Simulation summary

According to PBEsol, LaYSn₂ in Amm2 has a formation energy of -0.82 eV/atom.